Calculated properties

Task: estimate the r²SCAN+rVV10 result for TlScZrSe5 [No. 63].
Answer: net spin moment 0.00 μB/atom

Task: estimate the r2SCAN result for Hf2ReB2 [P4/mbm].
Answer: net spin moment 0.00 μB/atom

Q: What does r²SCAN+rVV10 give for Cd2SiCAs4 [I-4]?
A: The net spin moment is 0.00 μB/atom.

Q: What does r²SCAN+U give for SrCoP2O7 [P21/c] (remark: the magnetic order is undecided)?
A: The net spin moment is 0.00 μB/atom.

Task: estimate the r²SCAN+rVV10 result for Zr5Ge3 [P63/mcm].
Answer: net spin moment 0.00 μB/atom

Task: estimate the r2SCAN result for NaMg3Ga8 [No. 156].
Answer: net spin moment 0.00 μB/atom

Task: estimate the r²SCANh result for AgAlSnS4 [No. 95].
Answer: net spin moment 0.00 μB/atom

Task: estimate the r²SCAN+D4 result for Ti2AsTe2 [No. 166].
Answer: net spin moment 0.00 μB/atom

Q: What does r2SCAN give for FeAg [No. 123]?
A: The net spin moment is 1.52 μB/atom.

Task: estimate the r2SCAN result for Sc2Rh5CuB2 [No. 127].
Answer: net spin moment 0.00 μB/atom

Q: What does r2SCAN give for Ca3Cu2Pb2As4 [No. 164]?
A: The net spin moment is 0.00 μB/atom.

Task: estimate the r2SCAN result for Y6Bi17PdO36 [P1] (remark: the magnetic order is undecided).
Answer: net spin moment 0.02 μB/atom

Task: estimate the r2SCAN result for WNiP [P-62m].
Answer: net spin moment 0.00 μB/atom

Q: What does r2SCAN give for LaAu2Al3 [No. 12]?
A: The net spin moment is 0.00 μB/atom.

Q: What does HSE06+D3 give for Mg2Ga2Se4S [No. 164]?
A: The net spin moment is 0.00 μB/atom.

Q: What does r²SCANh give for CaMg15Ta8N24 [No. 1]?
A: The net spin moment is 0.00 μB/atom.